Simulation summary

r2SCAN run on rhombohedral perovskite LaAlO3, Ca_{La}–Mg_{Al}, charge 0, atom: Mg with 6 O at 1.96 to 2.14 Å, part of the defect finished: ground-state partial charge on magnesium from Bader analysis = 1.66 e
r2SCAN run on zircon-type HfSiO4, point defect K_{Si} finished: number of unpaired electrons (q = +3) = 0.0, number of unpaired electrons (q = +2) = 1, number of unpaired electrons (q = +1) = 0.0, number of unpaired electrons (q = 0) = 1, number of unpaired electrons (q = -1) = 0.0, number of unpaired electrons (q = -2) = 1
LC-ωPBE-D3(BJ)/SMD//B3LYP-D4 with no outer waters and a literature proton hydration energy run on aqueous equilibrium [Cd(C6H5O7)(H2O)5]⁻ ⇌ [Cd(C6H5O7)(OH)(H2O)]²⁻ + 3 H2O + H⁺, ligand, in any protonation state: citrate (remark: the same calculation in ωB97M-V/SMD missed its lab check; the method's mean absolute error on like measurements is 4.1 log units) finished: pK_a at 25 °C = 9.2
HSE06 on r2SCAN geometries run on a-GaZnO (Ga:Zn = 2:1), O atom (bonded to 2 Ga and 2 Zn; 2.88 Å from the defect) at interstitial H (charge -1; as a hydroxyl; nearest metals Ga at 2.2 Å, Ga at 2.2 Å, Zn at 2.4 Å, Ga at 2.9 Å and Ga at 3.1 Å) (remark: such values missed their lab check; a learned potential made the glass; metals trap two of the electrons) finished: ¹⁷O C_Q = 2.54 MHz